Simulation summary

Sr2YInS5 [Cmc21]
functional: DFT (r2SCAN)
energy above the convex hull: 14 meV/atom
cohesive energy E_c: 4.76 eV atom⁻¹
calculated density: 4.07 g/cm³

Cu2Ga2Al [Pmmn]
functional: DFT (r2SCAN)
width of the photon-energy range with hyperbolic dispersion: 0.00 eV
average interband dielectric loss factor ε″ over the 800–2500 nm band: 43

Sr2MnO4 [P21/c]
functional: r2SCAN+U
magnetic moment: 0.00 μB/atom

Y3Pt7Ge2 [Cmmm]
functional: DFT (r2SCAN)
principal EFG component V_zz at the Ge site: -5.13 ×10²¹ V/m²
germanium electric field gradient (EFG) asymmetry parameter: 0.00
Ge quadrupolar coupling constant C_Q (absolute value): 24.3 MHz
Ge NQR frequency ν_NQR (highest line): 4.05 MHz

CaMg3In2 [C2/m]
functional: DFT (r2SCAN)
avg. Bader vol. (Ca): 16.6 Å3
avg. Bader vol. (Mg): 11.2 Å3
avg. Bader vol. (In): 50.2 Å3

infinite-layer SrCuO2
functional: DFT (r2SCAN)
energy above the convex hull: 9 meV/atom
cohesive energy E_c: 4.77 eV atom⁻¹
calculated density: 5.78 g/cm³
lab value: SrCuO2 (Cmcm): density = 5.32 g/cm³ (single crystal, X-ray density)

Rb2ScPu3O12 [C2/m]
functional: r2SCAN+U
avg. Bader vol. (Rb): 31.6 Å3
avg. Bader vol. (Sc): 8.4 Å3
avg. Bader vol. (Pu): 13.8 Å3
avg. Bader vol. (O): 16.8 Å3

Zn8GaAl2 [C2/m]
functional: DFT (r2SCAN)
avg. Bader vol. (Zn): 15.2 Å3
avg. Bader vol. (Ga): 16.7 Å3
avg. Bader vol. (Al): 13.3 Å3

CrB-type WB
functional: DFT (r2SCAN)
density of states at the Fermi level with spin-orbit coupling: 0.39 per eV per atom
cohesive energy with SOC: 7.24 eV atom⁻¹
lab value: WB (tetragonal, I41/amd): cohesive energy = 7.73 eV per atom (atomization energy from thermochemical data at 298 K)

Sb8Te3 [R-3m]
functional: r2SCAN+rVV10
K_0: 36 GPa

Ni2Pd2Pt [Immm]
functional: DFT (r2SCAN)
Im ε_inter at ħω = 3 eV: 12
Im ε_inter at ħω = 5 eV: 5.1

YMgAl4 [Immm]
functional: DFT (r2SCAN)
principal EFG component V_zz at the Y site: 2.72 ×10²¹ V/m²
yttrium electric field gradient (EFG) asymmetry parameter: 0.19
principal EFG component V_zz at the Mg site: 1.68 ×10²¹ V/m²
magnesium electric field gradient (EFG) asymmetry parameter: 0.33
Mg quadrupolar coupling constant C_Q (absolute value): 8.10 MHz
Mg NQR frequency ν_NQR (highest line): 2.38 MHz